First-principles data

rubidium potassium indium chloride (RbK2InCl4) [P2/m]
functional: DFT (LDA)
remark: doubtful: it includes the strain energy of another functional's geometry
formation energy: -1.78 eV/atom

hafnium selenide (Hf3Se) [Cmcm]
functional: DFT (LDA)
remark: doubtful: it includes the strain energy of another functional's geometry
formation energy: -0.60 eV/atom

titanium vanadium germanide (TiVGe) [Ima2]
functional: MS0
remark: doubtful: it includes the strain energy of another functional's geometry
formation energy: -0.43 eV/atom

intermetallic Ti2Cu2InGa [P-6m2]
functional: OFR2
remark: doubtful: it includes the strain energy of another functional's geometry
formation energy: -0.21 eV/atom

Rb4K4Se3S [Pm]
functional: r²SCAN+D3(BJ)-ATM
formation energy: -1.32 eV/atom

tantalum ruthenium antimonide (TaRu2Sb) [P4/mmm]
functional: WC
remark: doubtful: it includes the strain energy of another functional's geometry
formation energy: -0.06 eV/atom

MgHg3S3Te [Pmn21]
functional: DFT (PBEsol)
formation energy: -0.44 eV/atom

barium vanadium nickel phosphide (BaVNiP2) [I-4m2]
functional: DFT (PBEsol)
formation energy: -0.94 eV/atom

BaCaMo2O8 [I-4]
functional: DFT (r2SCAN)
formation energy: -2.77 eV/atom

titanium vanadium tantalum oxide (TiVTa2O8) [Imm2]
functional: DFT (r2SCAN)
formation energy: -3.05 eV/atom

ScAsSe3 [P21/m]
functional: N12
remark: doubtful: it includes the strain energy of another functional's geometry
formation energy: -0.79 eV/atom

Bi2SSe2 [C2/m]
functional: r²SCAN+D3(BJ)
formation energy: -0.41 eV/atom

W4Si3C [Fmm2]
functional: OFR2
formation energy: 0.15 eV/atom

calcium nickel sulfide (CaNi4S8) [R-3m]
functional: DFT (LDA)
remark: doubtful: it includes the strain energy of another functional's geometry
formation energy: -0.64 eV/atom

cobalt platinum silicide (Co3PtSi8) [Pm-3m]
functional: AM05
formation energy: -0.59 eV/atom

ZrS2 (zirconium disulphide) [Fd-3m]
functional: WC
formation energy: -1.70 eV/atom
experiment: ZrS2 (hexagonal, P-3m1): formation enthalpy = -577.4 kJ/mol, or -1.995 eV/atom (298 K)